First-principles data

We ran MN12-SX on Bi2S3 (P31c) and found that its calculated minimum vertical band gap is 1.844 eV. In experiments on Bi2S3 (Pnma), the smallest direct gap is 1.7 eV (electrodeposited film).

When Hf5ZrSn2Ge (Amm2) (-1.2% uniaxial strain along [010]) is calculated with r²SCAN, the average DOS within approximately ±0.2 eV of the Fermi level is 0.342 states/eV per atom, the strain energy per atom is 1.702 meV atom⁻¹ and the σ_uniaxial (tensile > 0) is -2.101 GPa.

We ran HSE on half-Heusler TiPtGe (+1.2% shear strain between [001] and [110]) and found that its calculated E_gap is 1.6 eV.

When TaNO (C2/m) (-1.6% biaxial strain in the (100) plane) is calculated with r²SCAN (remark: doubtful), the electron effective mass is 0.66 m0.

When ScSb (Pm-3m) is calculated with rVV10 (remark: doubtful), the mean Fermi velocity ⟨vF⟩ is 2.839 10⁵ m/s.

When Rh7Cd (Fm-3m) is calculated with PET-OMat-S (machine-learned potential), the shear modulus (VRH average) is 110.2 GPa, the polycrystalline Young's modulus (Hill) is 281.2 GPa, the stiffness matrix element C11 is 308.2 GPa, the stiffness matrix element C12 is 160.0 GPa, the stiffness matrix element C44 is 143.8 GPa and the Hill-averaged Poisson ratio is 0.276.

When ScAlSb2 (P6_3mc) is calculated with rev-vdW-DF2, the ΔEf is -0.4 eV per atom.

We ran MACE-MPA-0 (machine-learned potential) on ZrMnGaC (P-6m2) and found that its stiffness matrix element C44 is 80.60 GPa, its Hill-averaged Poisson ratio is 0.276, its polycrystalline longitudinal sound velocity is 5.115 km s⁻¹, its S-wave velocity of the polycrystalline material is 2.844 km s⁻¹ and its Debye temperature from elastic constants is 392.4 K.

We ran r²SCAN on keatite (SiO2) (-3% uniaxial strain along [110]) and found that its electron effective mass is 0.53 m0. As measured, SiO2 (amorphous) has an electron mass of 0.5 m_e (film, tunnelling effective mass, thermally grown thin oxide, Fowler-Nordheim tunnelling).

We ran HISS on In3P2Sb (I4/mmm) (at 3 GPa) and found that its average DOS within approximately ±0.2 eV of the Fermi level is 0.349 states/eV per atom.

We ran LDA on ZnMnGe (P4/nmm) (on the lattice of MgMnGe) and found that its total magnetic moment per atom is 0.7 μ_B/atom.

When CdScPS (R3m) (on the lattice of CdInPS) is calculated with PET-OMAD-S (machine-learned potential), the B0 is 63 GPa.

When EuAg2Si2 (I4/mmm) (+1.6% biaxial strain in the (110) plane) is calculated with GGA-PBEsol, the calculated E_gap is 0.0 eV.

We ran rev-vdW-DF2 on SOI2 (P2_1/m) and found that its electron effective mass is 0.59 m0.

When Cu2SnBi (P-3m1) (P-3m1 order with 50% unlike pairs) is calculated with r²SCAN, the average DOS within approximately ±0.4 eV of the Fermi level is 0.370 states/eV per atom.

When CoPt2Cu (P4/mmm) is calculated with EAM (force field), the shear modulus (VRH average) is 59.67 GPa, the polycrystalline Young's modulus (Hill) is 163.8 GPa, the stiffness matrix element C11 is 311.5 GPa, the stiffness matrix element C12 is 147.8 GPa, the stiffness matrix element C13 is 193.2 GPa and the stiffness matrix element C33 is 239.2 GPa.

We ran HSEsol on TiAu4 (I4/m) (+2% biaxial strain in the (001) plane) (remark: doubtful: the average over energy may be far from the value at the Fermi level itself, and can even change the other way) and found that its average DOS within approximately ±0.2 eV of the Fermi level is 0.257 states/eV per atom.

We ran r²SCAN on AgLiMnAsTe4 (I-4) and found that its ΔEf is -0.3 eV per atom.

When La2PdNiBi2 (P-6m2) (on the lattice of La2PdNiSb2) is calculated with GGA-PBEsol, the average nearest-neighbor distance is 2.826 angstrom and the average distance from the Bi site to its 3 nearest neighbors is 2.595 angstrom.

We ran GGA-PBEsol on BaSnSb2O8 (C2/m) and found that its electron effective mass is 0.38 m0.

We ran SevenNet-0 (machine-learned potential) on Co3Pt2Cu (C2/m) and found that its ΔEf is -0.1 eV per atom.

When HfCrNb2C4 (C2/m) (spins alternating (110) planes) is calculated with GGA-PBEsol, the mean atomic volume is 11 A^3/atom.

When SrN6 (P2_1/m) is calculated with OFR2, the mean atomic volume is 14 A^3/atom.

We ran PET-OMat-S (machine-learned potential) on Hf2FeIn (P4/mmm) and found that its lowest q = 0 optical phonon frequency ν_opt (minus sign if imaginary) is 58.13 cm⁻¹.